orthorhombic Cs6 Cu3 Mn1 S8 Se4 Ta2 [Fddd] was studied in r²SCAN, where its shear elastic modulus equals 8 GPa and its elastic modulus (E) equals 21 GPa.
monoclinic Mg10 Mn3 O16 [C2/m] was studied in r2SCAN+U, where its shear elastic modulus equals 102 GPa and its elastic modulus (E) equals 246 GPa.
Li3La4CuO4Te4 [P-42m] was studied in r²SCAN, where its shear elastic modulus equals 36 GPa and its elastic modulus (E) equals 90 GPa.
tetragonal As3 Ga4 Li1 Se2 [I-4m2] was studied in r2SCAN+rVV10, where its shear elastic modulus equals 32 GPa and its elastic modulus (E) equals 81 GPa.
BaPd7ClF15 [R3] was studied in r²SCAN, where its shear elastic modulus equals 26 GPa and its elastic modulus (E) equals 72 GPa.
Ba2PdGa [P21/m] was studied in r²SCAN, where its shear elastic modulus equals 6 GPa and its elastic modulus (E) equals 17 GPa.
Within r²SCAN, Nd2O2Te [I4/mmm] is found to have a shear elastic modulus of 39 GPa and an elastic modulus (E) of 99 GPa.
Within r2SCAN+rVV10, trigonal Ba1 La2 O4 [P3m1] is found to have a shear elastic modulus of 29 GPa and an elastic modulus (E) of 81 GPa.
orthorhombic Cu15 Li1 Pt8 [Fmmm] was studied in r²SCAN, where its shear elastic modulus equals 61 GPa and its elastic modulus (E) equals 165 GPa.
orthorhombic Bi1 In2 La1 S6 [Pmn21] was studied in r2SCAN+rVV10, where its shear elastic modulus equals 18 GPa and its elastic modulus (E) equals 46 GPa.
cubic Ge1 Ni1 [P213] was studied in r²SCAN, where its shear elastic modulus equals 40 GPa and its elastic modulus (E) equals 110 GPa.
Within r²SCAN, monoclinic O1 Sb4 Sn6 Te1 [Cm] is found to have a shear elastic modulus of 12 GPa and an elastic modulus (E) of 33 GPa.
monoclinic Al2 Cu2 S1 Te3 [C2] was studied in r2SCAN+rVV10, where its shear elastic modulus equals 29 GPa and its elastic modulus (E) equals 77 GPa.
hexagonal Au2 B2 Ir3 [P63/mmc] was studied in r²SCAN, where its shear elastic modulus equals 59 GPa and its elastic modulus (E) equals 164 GPa.
orthorhombic B1 Nb11 Si11 Ta1 [Amm2] was studied in GGA-PBEsol, where its shear elastic modulus equals 105 GPa and its elastic modulus (E) equals 269 GPa.
Within r2SCAN+rVV10, rhombohedral K1 Se2 Y1 [R-3m] is found to have a shear elastic modulus of 27 GPa and an elastic modulus (E) of 68 GPa.
Sc16Ge11I [P-4] was studied in r²SCAN, where its shear elastic modulus equals 46 GPa and its elastic modulus (E) equals 117 GPa.
triclinic Ni1 O6 Sc3 [P-1] was studied in r²SCAN, where its shear elastic modulus equals 75 GPa and its elastic modulus (E) equals 197 GPa.
Hg5(SO4)S4 [P1] was studied in r2SCAN+rVV10, where its shear elastic modulus equals 9 GPa and its elastic modulus (E) equals 26 GPa.
tetragonal Se2 Sn1 [I-42d] was studied in r2SCAN+rVV10, where its shear elastic modulus equals 11 GPa and its elastic modulus (E) equals 28 GPa.
Sc4ZnSb5 [I4/m] was studied in r2SCAN+rVV10, where its shear elastic modulus equals 28 GPa and its elastic modulus (E) equals 73 GPa.
cubic Ce6 Mg1 N8 [Fm-3m] was studied in r²SCAN, where its shear elastic modulus equals 55 GPa and its elastic modulus (E) equals 148 GPa.
chalcopyrite AgGaS2 was studied in r2SCAN+rVV10, where its shear elastic modulus equals 18 GPa and its elastic modulus (E) equals 50 GPa. As measured, AgGaS2 (I-42d) has a shear modulus of 19 GPa and a Young's modulus of 52 GPa.
orthorhombic Ac3 Al1 O6 [Cmc21] was studied in r²SCAN, where its shear elastic modulus equals 43 GPa and its elastic modulus (E) equals 114 GPa.
Within GGA-PBEsol, NiRhPb3 [Pnma] is found to have a shear elastic modulus of 31 GPa and an elastic modulus (E) of 84 GPa.
Within r2SCAN+U, kutnahorite (CaMn(CO3)2) is found to have a shear elastic modulus of 39 GPa and an elastic modulus (E) of 103 GPa.
Within r²SCAN, ScH2Br [P-6m2] is found to have a shear elastic modulus of 18 GPa and an elastic modulus (E) of 45 GPa.
Within r²SCAN, tetragonal Au4 C6 Zr9 [I4/mmm] is found to have a shear elastic modulus of 101 GPa and an elastic modulus (E) of 257 GPa.
Within r²SCAN, hexagonal In1 Pt1 Zr1 [P-62c] is found to have a shear elastic modulus of 72 GPa and an elastic modulus (E) of 186 GPa.
Within GGA-PBEsol, trigonal Co1 La1 Ni1 Si2 W1 [P3m1] is found to have a shear elastic modulus of 81 GPa and an elastic modulus (E) of 207 GPa.
Within r²SCAN, tetragonal Nb6 O13 Ra4 [I4mm] is found to have a shear elastic modulus of 82 GPa and an elastic modulus (E) of 209 GPa.
Within r²SCAN, cubic B6 Fe1 Ir8 Ni12 Re2 [Fm-3m] is found to have a shear elastic modulus of 81 GPa and an elastic modulus (E) of 222 GPa.